Simulation summary

Compound, System, Functional, Remark, Result
amorphous In-Ga-Zn oxide (In:Ga:Zn = 4:1:1), "Ga atom (neighbours O at 1.81, 1.83, 1.85 and 2.00 Å; nearest metal Ga at 2.83 Å; 2.19 Å from the defect) at an O vacancy (charge +2; the missing O was bonded to 2 In and 1 Ga; nearest metals In at 2.1 Å, In at 2.2 Å, Ga at 2.2 Å, In at 3.2 Å and In at 3.9 Å)", HSE06 on r2SCAN geometries, such values missed their lab check; a learned potential made the glass, quadrupole coupling C_Q of ⁷¹Ga 32.3 MHz; field-gradient asymmetry η 0.49
InGaZnO₄ in the amorphous phase, "Ga atom (bonded to 4 O at 1.80 to 1.91 Å), defect-free, quenched sample 2", DFT (r2SCAN), such values missed their lab check; a learned potential made the glass, quadrupole coupling C_Q of ⁷¹Ga 28.0 MHz; field-gradient asymmetry η 0.62
amorphous In-Ga-Zn oxide (In:Ga:Zn = 1:3:2), "Ga atom (bonded to 5 O and 1 H; to 4 O without the defect; 1.55 Å from the defect) at an O vacancy holding one H (charge -1; as H on metal; the missing O was bonded to 1 In, 1 Ga and 2 Zn; nearest metals Ga at 1.5 Å, Zn at 1.9 Å, Zn at 2.6 Å, In at 2.7 Å and Ga at 3.6 Å)", LAK on r2SCAN geometries, "such values missed their lab check; a learned potential made the glass; it may ionize in a larger cell; metals trap two of the electrons, and in HSE06 such forms are almost never as stable as charge +1", quadrupole coupling C_Q of ⁷¹Ga 7.4 MHz
Ga₂O₃ in the amorphous phase, "Ga atom (bonded to 5 O; 3.16 Å from the defect) at an O vacancy holding one H (charge -1; as H on metal; the missing O was bonded to 3 Ga; nearest metals Ga at 1.6 Å, Ga at 1.6 Å, Ga at 2.1 Å, Ga at 3.3 Å and Ga at 3.4 Å)", HSE06 on r2SCAN geometries, "such values missed their lab check; a learned potential made the glass; metals trap two of the electrons, and in HSE06 such forms are almost never as stable as charge +1", quadrupole coupling C_Q of ⁷¹Ga 20.6 MHz
"amorphous mixed oxide of indium, gallium and zinc in the atomic proportions 2:3:1", "Ga atom (bonded to 4 O; 2.92 Å from the defect) at an O vacancy (charge 0; the missing O was bonded to 2 In and 1 Ga; nearest metals In at 2.2 Å, In at 2.3 Å, Ga at 2.9 Å, In at 3.0 Å and Zn at 3.4 Å)", DFT (r2SCAN), such values missed their lab check; a learned potential made the glass; it may ionize in a larger cell, quadrupole coupling C_Q of ⁷¹Ga -21.4 MHz; field-gradient asymmetry η 0.66
amorphous Ga-Zn mixed oxide with a molar Ga-to-Zn ratio of 1:1, "Ga atom (bonded to 5 O; 3.48 Å from the defect) at an O vacancy holding one H (charge +1; as H on metal; the missing O was bonded to 3 Ga; nearest metals Ga at 1.7 Å, Ga at 2.0 Å, Ga at 2.7 Å, Zn at 3.2 Å and Zn at 3.2 Å)", DFT (r2SCAN), such values missed their lab check; a learned potential made the glass, quadrupole coupling C_Q of ⁷¹Ga 22.3 MHz; field-gradient asymmetry η 0.25
amorphous In-Ga-Zn oxide (In:Ga:Zn = 1:2:1), "Ga atom (bonded to 4 O at 1.83 to 1.88 Å) (the lower in coupling of 2 such), defect-free, quenched sample 4", LAK on r2SCAN geometries, such values missed their lab check; a learned potential made the glass, quadrupole coupling C_Q of ⁷¹Ga 11.4 MHz
amorphous In-Ga oxide (In:Ga = 1:5), "Ga atom (bonded to 4 O; to 5 O without the defect; 3.46 Å from the defect) at an O vacancy holding two H (charge 0; as two H on metals; the missing O was bonded to 1 In and 3 Ga; nearest metals Ga at 2.1 Å, Ga at 2.1 Å, In at 2.3 Å, Ga at 2.8 Å and In at 3.5 Å)", HSE06 on r2SCAN geometries, such values missed their lab check; a learned potential made the glass, quadrupole coupling C_Q of ⁷¹Ga -27.2 MHz